Computed values

| formula | symmetry | system | method | isotropic surface stress f (tensile positive) [N/m] |
|---|---|---|---|---|
| (101̄2) Hf₂NbC₃ surface | P3̄m1 | outermost layer Hf₂NbC₃, subsurface Hf₂NbC₃ | r2SCAN | 3.0 |
| Y2CuGa2 | C2/m | (100) surface, ending in Cu over Y | r2SCAN | 0.8 |
| delafossite CuFeO2 | R-3m | (11-20) surface, ending in CuFeO2 over CuFeO2 | r²SCAN+U | 0.8 |
| (100) Hf₂Nb₂C₃ surface | C2/m | outermost layer half a plane of C, subsurface Hf | r2SCAN | 0.7 |
| Ti2NbBi | P4/mmm | (110) surface, ending in Ti2NbBi over Ti2NbBi | r2SCAN | 2.5 |
| TaV2C | Cmcm | (010) surface, ending in C over 2 V | r2SCAN | 4.9 |
| (101̄2) BiTiTaO₆ surface | P3̄1c | outermost layer 2 O, subsurface 2 O and TiTa | r2SCAN | -0.2 |
| (310) Ta₅As₄ surface | I4/m | outermost layer As (out of TaAs), subsurface Ta, As, Ta (out of TaAs) and Ta | r2SCAN | -0.3 |